First-principles data

r²SCAN predicts that a Pb-for-Sn substitution in intermetallic ZrCuSn (space group P-6m2) (1 in 12) has an a of 4.426 Å, a unit-cell parameter c of 6.680 Å, an average distance from the impurity site to the 3 nearest atoms of 2.636 Å and a volume change per atom of 0.463 %.
r²SCAN+SOC gives a GaAlNSb(010) slab (space group Cc) (11.2 Å film) (remark: doubtful: it includes the strain energy of another functional's geometry) a surface energy σ of 0.60 J m-2.
PBEsol gives Sc2CoGa (space group Fm-3m) (remark: not the ground state; doubtful) a largest single-site spin moment (m_max) of 0.300 μ_B.
HSE06 gives a GaAl3PSb3(11-20) slab (space group R3m) (8.5 Å film) a calculated smallest direct gap of 1.808 eV.
PBEsol predicts that PbB2ZrO6 (space group R-3) has a calculated largest energy gap near the Fermi level of 3.931 eV and a calculated energy of the lowest unoccupied state relative to the highest occupied state of 3.931 eV.
r²SCAN predicts that a neutral Cu monovacancy in intermetallic Ag7Cu (space group I4/mmm) (32-atom cell) has a DOS within ~0.4 eV of E_F of 0.266 states/eV per atom.
HSE06 gives the (11-20) surface of YMnC2 (yttrium manganese carbide) (space group P63/mmc) (8.4 Å film) a calculated VBM–CBM gap of 0.00 eV.
HSE06 gives a sheet of FeTa2S6 (space group C2/m) (1 layer) a largest single-site spin moment (m_max) of 2.526 μ_B.
PBEsol predicts that SnBi4S7 (space group Cm) has a formation energy of -0.38 eV per atom.
PET-OMat-S (machine-learned potential) predicts that Y5MoWS12 (space group C2) has a bulk modulus B of 75 GPa.
HSEsol gives an intermetallic Ca5Ag4Zn(101) slab (space group P4/mmm) (10.7 Å film) a calculated VBM–CBM gap of 0.00 eV.
PBEsol gives a neutral interstitial C atom in Cu7BiO12 (copper bismuth oxide) (space group Im-3) (40-atom cell, from the pure elements) an E_form of -0.79 eV.